PET-OMat-S (machine-learned potential) run on Al1 Ba2 In7 Ir2 (P2/m) finished: mean atomic volume = 25.5 Å3/atom